formula, case, method, remark, C_Q(¹¹⁵In) [MHz], asymmetry parameter η of the electric field gradient tensor
InGaZnO₄ quenched into the amorphous state at 270 K ps⁻¹, "In atom (neighbours O at 2.05, 2.10, 2.14, 2.16, 2.41 and 2.60 Å; nearest metal Zn at 2.91 Å; 3.26 Å from the defect) at interstitial H (charge +1; as a hydroxyl; nearest metals Zn at 2.3 Å, In at 2.5 Å, Zn at 2.8 Å, In at 2.9 Å and Zn at 3.1 Å)", LAK on r2SCAN geometries, "such values missed their lab check, which had only other elements; a learned potential made the glass", -140, 0.40